Simulation summary

intermetallic MoRu$_3$Al$_2$ (P4/mmm, no. 123) was studied in PBEsol, where its bulk modulus K equals 243 GPa.

Within r2SCAN, SrCa2Cu3O6 (C2/m) is found to have a bulk modulus K of 131 GPa.

Within PET-OMat-S (machine-learned potential), Y2FeGa6 (Fm-3m) is found to have a bulk modulus K of 79 GPa.

TiV5Pt2 (P-4m2) was studied in HSE06, where its bulk modulus K equals 236 GPa.

Within PET-OMat-S (machine-learned potential), Ba2Ga2SnGeSb6 (Pm) is found to have a bulk modulus K of 28 GPa.

Within SevenNet-l3i5 (machine-learned potential), intermetallic Nb$_2$WCu$_2$Al$_4$ (Cm, no. 8) is found to have a bulk modulus K of 148 GPa.

Within PBEsol, Sr5AgZn4 (P4/mmm) is found to have a bulk modulus K of 30 GPa.

tetragonal AgInSe$_2$ was studied in SOGGA, where its bulk modulus K equals 56 GPa. In the lab, AgInSe2 (I-42d) shows a bulk modulus of 42 GPa (chalcopyrite).

RbTl2ClBr2 (Cm) was studied in PET-OMat-S (machine-learned potential), where its bulk modulus K equals 15 GPa.

intermetallic CaAgCu$_3$Ni (Cm, no. 8) was studied in PBEsol, where its bulk modulus K equals 114 GPa.

MgCuPI (Pmm2, no. 25) was studied in PBEsol, where its bulk modulus K equals 43 GPa.

the strontium aluminum tin oxide Sr$_3$Al$_2$SnO$_9$ (P-3m1, no. 164) was studied in SevenNet-0 (machine-learned potential), where its bulk modulus K equals 149 GPa.